First-principles data

* SiMe3(OMe) adsorbed on bare TiN(100), non-dissociative adsorption, θ = 0.86 nm⁻²: rev-vdW-DF2 shortest O-Ti bond length between adsorbate and surface 2.40 angstrom
* O3 on clean Ti(0001), coverage 0.84 per nm², reacted: split into 3 × O (on Ti), 2 O-O bonds opened: rev-vdW-DF2 (remark: the program warned about an electronic state) shortest O-Ti bond length between adsorbate and surface 1.92 angstrom
* SiPh(OMe)3 adsorbed on hydroxylated anatase TiO2(001), with 4.7 terminal OH per nm², coverage 0.39 per nm², intact: r²SCAN+rVV10 (remark: the real surface's reconstruction is left out) shortest O-Ti bond length between adsorbate and surface 2.00 angstrom, shortest Si-O bond length between adsorbate and surface 1.71 angstrom, maximum change in Si–O bond length upon adsorption 0.192 angstrom, maximum change in Si–C bond length upon adsorption 0.024 angstrom, maximum change in C–O bond length upon adsorption 0.016 angstrom
* adsorbed COS on the clean (001) surface of C54-TiSi2, non-dissociative adsorption, θ = 0.64 nm⁻²: rev-vdW-DF2 (remark: partly dissociated, with a bond stretched by over 18%; the thin slab distorts; the surface is metastable, as it has a lower form) shortest O-Ti bond length between adsorbate and surface 2.00 angstrom